First-principles data

Formula & Symmetry & System & Functional & Result \\
\hline
wurtzite InP & - & - & strained cells' stresses (r²SCAN+rVV10) & longitudinal elastic constant c$_l$ (input to AMSET) 115 GPa \\
CsNa$_2$Be$_6$(BO$_3$)$_5$ & #5 & - & r²SCAN & net spin moment 0.00 μB per atom \\
Mg$_2$Ni$_3$Sn$_2$ & #160 & - & r²SCAN+rVV10 & mean atomic volume 15.8 Å³ per atom \\
Ba$_4$Ta$_2$O$_9$ & #176 & gap: own, wavelength: 589, thickness: 500 & r²SCAN & computed absorption onset offset E$_{onset}$ − E$_g$ 0.12 eV; computed Kane energy at the minimum direct band gap 0.14 eV; n at 589 nm 1.95; Δn at 589 nm 0.069 \\
CsAs2Te4 & P-1 & (011) surface & r²SCAN+rVV10 & γ$_{surf}$ 0.25 J/m2 \\
Ti$_3$PtN & #167 & (11$\bar{2}$0) surface & r²SCAN & work function 2.82 eV \\
Cu$_2$GeTe$_2$Se & #44 & - & the Boltzmann equation for a metal (on r²SCAN's electron-phonon coupling, with PBEsol's spin-orbit correction) & conduction-electron mean free path at 300 K calculated with r2SCAN plus any correction for spin-orbit interaction 10.8 nm; resistivity due to phonon scattering at 300 K, calculated with the r2SCAN functional and any correction for spin-orbit interaction 82.38 μΩ cm; r2SCAN square-wire resistivity ρ (w = 8 nm, T = 300 K, any SOC correction included) 106.1 μΩ cm; τ$_{Drude}$ (300 K, r2SCAN, SOC-corrected where applicable) 25.5 fs; r2SCAN electrical resistivity anisotropy ratio (max/min, including any SOC correction) 2.22; phonon-limited resistivity at 300 K along the most conductive direction (r2SCAN, with any spin-orbit correction) 55.40 μΩ cm \\
HgCd$_2$S$_3$ & #44 & - & r²SCAN & mean atomic volume 25.6 Å³ per atom \\
4H-ZnS & - & gap: G0W0, wavelength: 589, thickness: 500 & r²SCAN with independent particles and G0W0's gap, where absorption reaches 1 per μm & absorption onset (α = 1 μm⁻¹) 3.74 eV \\
Mn3O4 & I41/amd & - & HSE06, on the structure from r²SCAN & electronic part of the relative permittivity (ε$_{el}$) 4.74 \\
Sr3AlO4F & I4/mcm & - & r²SCAN & heat of formation -3.35 eV per atom \\
CaIn$_4$ & #12 & - & r²SCAN+rVV10 & theoretical density 6.14 g/cm^3; energy relative to competing phases 12 meV/atom; cohesive energy of the solid 2.91 eV per atom; D(E$_F$) 0.27 per eV per atom \\
BaHgIn & Imm2 & - & r²SCAN & theoretical density 7.76 g/cm^3; energy relative to competing phases -7 meV/atom; D(E$_F$) 0.44 per eV per atom \\
Ga2S3 & R-3c & - & r²SCAN & largest principal value of the r2SCAN BTE lattice thermal conductivity tensor at 300 K 3.90 W/mK \\
Mn$_2$TaSe$_6$ & #12 & - & r²SCAN+U & theoretical density 6.07 g/cm^3; energy relative to competing phases 98 meV/atom; D(E$_F$) 0.31 per eV per atom \\
LuMoO4 & P2/c & - & r²SCAN0 & largest atom-resolved magnetic moment 0.47 μ_B; μ$_{0M}$ 0.00 T; lowest energy among non-FM spin configurations, referenced to FM -5 meV per magnetic atom \\